DFT results

formula & case & theory & remark & core-level Mg 2p binding-energy shift (relative to Mg on Ga's site at charge -1) [eV] \\
\hline
cubic gallium phosphide & Mg$_{Ga}$-H$_{i}$ associate, charge 0, atom: Mg with 1 H at 1.94 Å and 3 P at 2.39 to 2.42 Å, part of the defect & PBEsol ΔSCF on r2SCAN geometries & such values missed their lab check, which had only other elements; one k-point can split like atoms by about 0.3 eV; the frozen core may make Mg's shifts 10 to 20% too large & 0.90 \\